Crystal & Case & Theory & Remark & Restoring force F acting on the recoiling Si atom at 51.32 fs [eV/Å] & Restoring force F acting on the recoiling Si atom at 67.82 fs [eV/Å] & Restoring force F acting on the recoiling Si atom at 90.32 fs [eV/Å] \\
\hline
reorganized amorphous Si3N4 network with fluorine and NH present & recoil ejection of Si from the surface, 1.16 nm² slab at 0 K, Si launched at 18.44 eV along the outward normal from 1.73 Å below the top atom, 4 bonds to substrate N, single run & r²SCAN molecular dynamics & a learned potential made the glass & 2.59 & 1.44 & 0.47 \\